Simulation summary

AM05 gives Al2FeRu in Fm-3m a density of states N(E) averaged over approximately E_F ± 0.4 eV of 1.002 states/eV per atom, a spin polarization near the Fermi level of -62.52 % and a largest atomic spin magnetic moment of 1.138 μB.

GGA-PBEsol predicts that a Zr(i)[0] center in Ti2ZrN in Cmmm (36-atom cell, from the pure elements) has a formation enthalpy of 5.6 eV.

r2SCAN meta-GGA predicts that a Va(Mo)[0] center (next to 8 Mo) in RuMo8 in I4/mmm (27-atom cell) has an average outward displacement of the defect's nearest neighbors of 0.005 angstrom and a largest atomic shift in the host crystal of 0.024 angstrom.

AM05 gives an Ag3NiHf2(1 1 0) slab in P4mm (4.8 Å film) a theoretical band gap of 0.0 eV.

r2SCAN meta-GGA predicts that an In2CoSc3(1 1 0) slab in P4/mmm (4.5 Å film) has an average nearest-neighbour interatomic distance of 2.814 angstrom, a film thickness (nucleus to nucleus) of 2.398 angstrom and a shortest interatomic contact of 2.538 angstrom.

r2SCAN meta-GGA gives NaGeP in R3m an a-axis length of 3.636 angstrom and a length of lattice vector c of 17.02 angstrom.

HSE06 hybrid DFT predicts that a CuScSSe(0 0 1) slab in C2/m (11.7 Å film) has a surface energy σ of 0.3 J m-2.

GGA-PBEsol predicts that Ga3Au3Ag in Fmm2 has a theoretical band gap of 0.0 eV.

HSEsol gives S substituting for Te (site 5 of 6) in a sheet of Bi2SbGaTe6 (1 in 12) (remark: doubtful: the cells may differ in a second way, such as a distortion that only some of them made, so their differences needn't come from the stated change) a theoretical widest band gap in the vicinity of the Fermi level of 0.892 eV.

GGA-PBEsol gives a Zn2AgAu2Sr(10-10) slab in P-3m1 (11.6 Å film) a surface energy σ of 1.1 J m-2.

r²SCAN+D3(BJ) predicts that a Va(Pd)[0] center (site 2 of 2) in Pd4RuSc5 in P4/mmm (40-atom cell) has a density of states N(E) averaged over approximately E_F ± 0.4 eV of 0.577 states/eV per atom.

GGA-PBEsol predicts that CoNi3Al3 in Imm2 has a lowest optical-branch frequency at the BZ center (negative for an imaginary mode) of 89.98 cm-1.